RPBE ΔSCF on r2SCAN+rVV10 geometries run on bare Mo(110), I atom (bonded to H, and to 2 Mo of the surface) of intact adsorbed HI, coverage 0.89 per nm² (remark: its lab check passed, but had no case like this; at best metastable, as a reacted form is lower) finished: core-level I 3d5/2 binding energy (from the Fermi level, calibrated to one measured line) = 620.95 eV
r2SCAN on HSE06 geometries run on alpha-alumina (space group R-3c), calcium-on-aluminum substitution adjacent to a vacancy on the oxygen sublattice, charge 0, spin 1/2, about C1 symmetry, nucleus: O with 4 Al at 1.85 to 1.98 Å, 1.96 Å from the atom with the most spin finished: quadrupole coupling eQVzz/h of ¹⁷O = 2.55 MHz, net spin on the atom (in its Voronoi cell) = 0.049 electrons
PBEsol on HSE06 geometries run on bixbyite indium oxide (space group Ia-3), ruthenium-on-indium substitution, charge +1, spin 1, on the In site with 6 O at a mean 2.18 Å, about Ci symmetry, nucleus: In with 6 O at 2.12 to 2.22 Å, 3.83 Å from the atom with the most spin, mean of 2 alike (remark: the isotropic part lacks core polarization) finished: isotropic ¹¹⁵In hyperfine coupling a = 8.61 MHz, axial ¹¹⁵In hyperfine coupling b (A∥ = a + 2b) = 0.53 MHz
LAK on r2SCAN geometries run on a-In–Ga–Zn–O with cation ratio In:Ga:Zn = 2:1:2, O atom (bonded to 3 In and 1 Zn; 3.82 Å from the defect) at an O vacancy (charge 0; the missing O was bonded to 3 In and 1 Zn; nearest metals In at 1.7 Å, Zn at 1.8 Å, In at 2.1 Å, In at 2.6 Å and Zn at 3.5 Å) (remark: such values missed their lab check; a learned potential made the glass) finished: quadrupole coupling C_Q of ¹⁷O = 1.93 MHz
r2SCAN on r2SCAN+rVV10 geometries run on OSG network (SiCOH) of composition Si32C16O48H32 whose bridging units are 25% CH2, reaction Si-C + H2S → Si-SH + H-C of one molecule with one Si-C bond, at one 1.84 Å bond picked as typical, with the attacked Si bonded to 3 O and 1 C, and the leaving C to 2 H and 2 Si at angles of 110°, 110° and 110° to the bond (remark: barely checked against measurements; the glass is a bond-switching model; other bonds change too; probably about 0.2 eV too low, to judge by coupled cluster on molecules) finished: transition-state energy (relative to the free gas and the empty glass) = 2.85 eV, activation barrier (from the molecule's lowest state beside the bond) = 3.09 eV
r2SCAN+rVV10 run on clean m-ZrO2 (001) surface, etch step *ZrCl + HCl(g) → *ZrCl-Cl + H (on 1 O), where Cl is shared with Zr (HCl splitting its H-Cl bond; once the site has reacted with 1 HCl), 1.07 nm² cell (remark: the surface is metastable, as it has a lower form; charges from the smooth valence density) finished: total Bader charge of the atoms that came from the gas (with the products adsorbed) = -0.02 e
PBEsol ΔSCF on r2SCAN+rVV10 geometries run on F-terminated amorphous HfO2 (6.7 F nm⁻²), O atom (bonded to C, and to Hf of the surface) of intact adsorbed CO2, coverage 0.84 per nm² (remark: its lab check passed, but had no case like this; one small patch, and a learned potential made the glass; the surface is metastable, as it has a lower form; a bond of the surface opens) finished: core-level O 1s binding energy (from the vacuum level of the adsorbate-free surface, calibrated to one measured line) = 541.22 eV, core-level O 1s binding-energy shift (relative to the substrate's own line) = 5.44 eV
HSE run on wurtzite zinc oxide, indium-on-zinc substitution adjacent to a nitrogen-on-oxygen substitution, charge +1, spin 1/2, about C1 symmetry, nucleus: O with 4 Zn at 1.97 to 1.99 Å, 3.14 Å from the atom with the most spin finished: isotropic ¹⁷O hyperfine coupling a = -8.21 MHz, axial ¹⁷O hyperfine coupling b (A∥ = a + 2b) = -5.95 MHz, quadrupole coupling eQVzz/h of ¹⁷O = 0.34 MHz, field-gradient asymmetry η = 0.85, net spin on the atom (in its Voronoi cell) = 0.033 electrons, net s spin on the atom (in its PAW sphere) = 0.001 electrons
CCSD(T)//ωB97X-D3(BJ) run on gas-phase dissociation CrO2Et2 → CrO2Et + C2H5 (remark: not checked against measurements; some of this molecule's thresholds have a large triples correction) finished: bond dissociation energy at 0 K = 2.11 eV
r2SCAN + one-dimensional multiphonon theory with HSE06 coupling run on wurtzite gallium nitride (space group P6_3mc), fluorine-on-nitrogen substitution adjacent to a germanium-on-gallium substitution, net spin 1 μB at charge +2 and 0 μB at charge +1 (remark: one charge is never the lowest (negative U); the pair isn't bound at some charges; such values missed their lab check badly, and real capture can be far faster) finished: direct multiphonon capture cross-section at 300 K (electron capture at charge +2) = 1.2e-13 cm², direct multiphonon capture cross-section at 300 K (hole capture at charge +1) = 5e-17 cm²
LAK on r2SCAN geometries run on β-Ga2O3 (space group C2/m) doped with 3.2×10²¹ cm⁻³ Re (8.33% substitution on the Ga sublattice), periodic array of neutral dopants, site beside 6 O, at the undoped r2SCAN lattice, no spin-orbit coupling (remark: not checked against measurements; dopant states pin the Fermi level, so the carrier count is an estimate) finished: shift of the valence band edge on doping (aligned at the host's cores) = -0.103 eV, spectral weight kept by the valence band edge = 96 %, share of the valence band edge on Re = 0.3 %, spin splitting of the valence band edge (minority minus majority) = 0.041 eV, shift of the conduction band edge on doping (aligned at the host's cores) = 0.150 eV, spectral weight kept by the conduction band edge = 85 %
LAK on r2SCAN geometries run on indium zinc oxide (amorphous, 2 In per 1 Zn), In atom (bonded to 5 O and 1 H; to 5 O without the defect; 1.98 Å from the defect) at two interstitial H from a split H2 (charge 0; as one H on metal and a hydroxyl; the metals nearest to either H are Zn at 1.8 Å, In at 2.0 Å, Zn at 2.5 Å, In at 2.6 Å and In at 2.6 Å) (remark: such values missed their lab check, which had only other elements; a learned potential made the glass) finished: quadrupole coupling C_Q of ¹¹⁵In = -132 MHz
harmonic transition-state theory on rev-vdW-DF2 run on reaction Al(dmap)Cl* → AlCl* + dmap* on Al/Cu-terminated η2-CuAl(001) (axes b < c < a), dmap: 1-dimethylamino-2-propoxide (remark: this method missed its lab check on barriers; DFT didn't follow the whole path) finished: log10 of the forward rate constant in s⁻¹ (200 °C) = -0.9, log10 of the forward rate constant in s⁻¹ (300 °C) = 1.5, log10 of the forward rate constant in s⁻¹ (400 °C) = 3.2, log10 of the backward rate constant in s⁻¹ (300 °C, per site at unit coverages) = 5.9
LDA run on polar orthorhombic (Pca21) Hf0.5Zr0.5O2, clamped to the polar phase's (011) plane at -3% biaxial strain, in its own lowest orientation, one quasi-random Hf16Zr16O64 cell (remark: not checked against measurements) finished: energy relative to the polar Pca21 film = 0.0 meV per formula unit
r2SCAN ΔSCF on r2SCAN+rVV10 geometries run on p(2×2) asymmetric-dimer reconstruction of clean Ge(100), C atom (in C9H17N2Zr; bonded to H, 2 C and Zr; one of 5 alike) of the adsorbed product of the step ZrCp(NMe2)3 → Zr(C5H5)(NMe2)2* + NMe2*, coverage 0.78 per nm² (remark: not checked against measurements; the product may have lower forms) finished: initial-state part of the C 1s shift (relative to C bonded to H, 2 C and Zr in gaseous ZrCp(NMe2)3) = 1.64 eV
HSE06 on r2SCAN geometries run on gallium zinc oxide (amorphous, 2 Ga per 1 Zn), O atom (bonded to 2 Ga and 1 Zn; 3.87 Å from the defect) at interstitial H (charge +1; as a hydroxyl; nearest metals Ga at 2.3 Å, Zn at 2.6 Å, Zn at 2.6 Å, Ga at 3.1 Å and Zn at 3.1 Å) (remark: such values missed their lab check; a learned potential made the glass) finished: quadrupole coupling C_Q of ¹⁷O = 5.38 MHz